[HSE] N on O's site with added H near the interface of amorphous Al2O3 on amorphous InGaZnO4, 0.6 Å into the amorphous InGaZnO4 from interface 2 (remark: one site in one model; the passivant doesn't stay bonded at the defect; this method missed its lab check): isotropic N-14 hyperfine coupling of the atom with the most spin (charge state +5) = 44.1 MHz
[HSE] N_O in the vicinity of the SiO₂/Si₃N₄ heterointerface, layer: amorphous Si₃N₄, distance from interface 2: 0.3 Å, bonded atoms: 2 Si (remark: one site in one model; this method missed its lab check): isotropic N-14 hyperfine coupling of the atom with the most spin (charge state 0) = 28.1 MHz
[HSE] O vacancy decorated with NH near the interface of amorphous HfO₂ on amorphous InGa₃Zn₂O₈, 0.7 angstroms inside the InGa₃Zn₂O₈ (amorphous) from interface 1 (remark: one site in one model; the passivant doesn't stay bonded at the defect; this method missed its lab check): isotropic N-14 hyperfine coupling of the atom with the most spin (charge state +5) = 48.8 MHz
[HSE] gallium vacancy near the heterointerface of pseudomorphic Al₀.₅Ga₀.₅N grown on GaN(0001), 3.5-Å depth in Al₀.₅Ga₀.₅N relative to interface 2, where Al₀.₅Ga₀.₅N meets the (0001̄) N-face of GaN, 4 bonds to N (remark: one site in one model; this method missed its lab check): isotropic N-14 hyperfine coupling of the atom with the most spin (charge state -1) = 15.7 MHz
[HSE] an O vacancy with 2 N in place of 2 O beside it near the interface of amorphous HfO2 on amorphous Al2O3, 0.1 Å into the amorphous Al2O3 from interface 1 (remark: one site in one model; this method missed its lab check): isotropic N-14 hyperfine coupling of the atom with the most spin (charge state +1) = 27.2 MHz
[HSE] a Ga vacancy near the interface of Al2SiO5 on GaN(0001), 1.5 Å into the GaN from interface 2, the N face, (000-1), of GaN against Al2SiO5, at a site bonded to 4 N (remark: one site in one model; this method missed its lab check): isotropic N-14 hyperfine coupling of the atom with the most spin (charge state 0) = 11.3 MHz
[HSE] gallium vacancy near the heterointerface of pseudomorphic Al₀.₂₅Ga₀.₇₅N grown on GaN(0001), Ga-polar (0001) GaN/Al₀.₂₅Ga₀.₇₅N interface 1, 1.6 Å into the Al₀.₂₅Ga₀.₇₅N, site with 4 N bonds (remark: one site in one model; this method missed its lab check): isotropic N-14 hyperfine coupling of the atom with the most spin (charge state 0) = 13.0 MHz
[HSE] N_O with added F near the a-SiO₂/a-InGaZnO₄ interface, 6.5 angstroms inside the InGaZnO₄ (amorphous) from interface 1 (remark: one site in one model; this method missed its lab check): isotropic N-14 hyperfine coupling of the atom with the most spin (charge state +5) = 136.5 MHz
[HSE] NH₂-treated Ga dangling bond (N3 back-bonded) near the Si₃N₄/Al₀.₂₅Ga₀.₇₅N interface on the polar faces, depth 0.6 Å in Al₀.₂₅Ga₀.₇₅N from interface 1 between metal-polar (0001) Al₀.₂₅Ga₀.₇₅N and Si₃N₄ (remark: one site in one model; the passivant also bonds to other atoms; its depth differs with its charge; this method missed its lab check): isotropic N-14 hyperfine coupling of the atom with the most spin (charge state +1) = 24.6 MHz
[HSE] an O vacancy with added N near the interface of amorphous La2O3 on amorphous SiO2, 0.5 Å into the amorphous La2O3 from interface 1 (remark: one site in one model; this method missed its lab check): isotropic N-14 hyperfine coupling of the atom with the most spin (charge state +2) = 24.6 MHz
[HSE] O vacancy next to 2 substitutional N on 2 neighboring O sites, near the interface of amorphous HfO₂ on amorphous SiO₂, 0.3 angstroms inside the HfO₂ (amorphous) from interface 1 (remark: one site in one model; involves a charge at which two N have bonded as N2 or its anion; the defect moves or rebonds away from this site; this method missed its lab check): isotropic N-14 hyperfine coupling of the atom with the most spin (charge state +4) = 28.3 MHz
[HSE] Ga vacancy near the GaN(11̄00)/SiO₂ interface, distance from interface 1 into GaN = 6.3 Å, 4 bonds to N (remark: one site in one model; this method missed its lab check): isotropic N-14 hyperfine coupling of the atom with the most spin (charge state -2) = 39.1 MHz
[HSE] an O vacancy with 2 N in place of 2 O beside it near the interface of amorphous Al2O3 on amorphous SiO2, 0.6 Å into the amorphous Al2O3 from interface 1 (remark: one site in one model; this method missed its lab check): isotropic N-14 hyperfine coupling of the atom with the most spin (charge state +1) = 21.6 MHz